Calculated properties

Formula & System & Method & Mixing enthalpy ΔH$_{mix}$ with respect to SnPtS$_{4}$ and SnPtSe$_{4}$ in the same 2D structure [meV/atom] \\
\hline
SnPtSe$_{2}$S$_{2}$ & 2D slab & PBEsol & 18.89 \\
Sn$_{2}$Pt$_{2}$Se$_{3}$S$_{5}$ & 2D slab & PBEsol & 14.96 \\